According to GGA-PBEsol, Al on Si sites at the (211) twin boundary in C11b WSi₂ (A = 0.85 nm² per solute) (remark: not checked against measurements) has an impurity segregation energy at the most favourable site with respect to a substitutional lattice site in bulk WSi₂ (negative = exothermic) of -0.51 eV.